Computed values

With r2SCAN with HSE06 band edges, we obtain for interstitial Mn (Mn_i) in cubic ordered AlSb0.125As0.875 [F-43m] (an ordered alloy) (remark: a lower state may be missing; such peaks were too low in GaN) a PL peak position for radiative hole capture by the +1 charge state of 0.95 eV.
Calculations on Sr on Y's site in YAG (Y3Al5O12) [Ia-3d] with r2SCAN with HSE06 band edges + a polaron self-interaction correction (remark: such peaks were too low in GaN; this method missed its lab check on levels) yield a photoluminescence peak energy for radiative recombination of a conduction-band electron with the defect in charge state 0 of 3.63 eV.
With r2SCAN with HSE06 band edges, we obtain for interstitial Co (Co_i) in LiNbO3-type LiTaO3 (remark: a lower state may be missing; such peaks were too low in GaN) a PL peak position for radiative hole capture by the +1 charge state of 2.49 eV.
Calculations on Bi at the Zn position (BiZn) in orthorhombic ordered Mg0.5Zn0.5O [Pmc2_1] (an ordered alloy) with r2SCAN with HSE06 band edges (remark: an unsure finite-size correction; such peaks were too low in GaN) yield a photoluminescence peak energy for radiative recombination of a conduction-band electron with the defect in charge state +2 of 2.39 eV.
With r2SCAN with HSE06 band edges, we obtain for interstitial Pt (Pt_i) in tetragonal perovskite BaTiO3 (remark: the perfect host is probably unstable at 0 K; a lower state may be missing; a charge may not be stable; such peaks were too low in GaN) a photoluminescence peak energy for radiative recombination of a conduction-band electron with the defect in charge state +3 of 1.77 eV.
With r2SCAN with HSE06 band edges, we obtain for Pb at the Si position (PbSi) in orthorhombic Si2CN4 [Aea2] (remark: a charge may not be stable; such peaks were too low in GaN) a photoluminescence peak energy for radiative recombination of a conduction-band electron with the defect in charge state -1 of 2.14 eV.
Calculations on Cr on Al's site in InAl3As4 [P-43m] (an ordered alloy) with r2SCAN with HSE06 band edges (remark: such peaks were too low in GaN; this method missed its lab check on levels) yield a PL peak position for radiative hole capture by the -1 charge state of 1.05 eV.
With r2SCAN with HSE06 band edges + a polaron self-interaction correction, we obtain for Nb at the Ge position (NbGe) in alpha-quartz GeO2 (remark: a charge may not be stable; such peaks were too low in GaN; this method missed its lab check on levels) a PL peak position for radiative hole capture by the 0 charge state of 3.53 eV.
Calculations on Co at the Y position (CoY) in trigonal YOF with r2SCAN with HSE06 band edges (remark: such peaks were too low in GaN; this method missed its lab check on levels) yield a photoluminescence peak energy for radiative recombination of a conduction-band electron with the defect in charge state 0 of 2.45 eV.
Calculations on Ru at the Zr position (RuZr) in rhombohedral ordered PbZr0.5Ti0.5O3 [R3m] with r2SCAN with HSE06 band edges (remark: such peaks were too low in GaN) yield a photoluminescence peak energy for radiative recombination of a conduction-band electron with the defect in charge state +1 of 1.44 eV.
With r2SCAN with HSE06 band edges, we obtain for Re at the Al position (ReAl) in rhombohedral LaAlO3 (remark: such peaks were too low in GaN) a photoluminescence peak energy for radiative recombination of a conduction-band electron with the defect in charge state +2 of 2.10 eV.
Calculations on Rh at the Y position (RhY) in monoclinic YAl3N4 [Cm] (an ordered alloy) with r2SCAN with HSE06 band edges (remark: such peaks were too low in GaN) yield a PL peak position for radiative hole capture by the 0 charge state of 1.42 eV.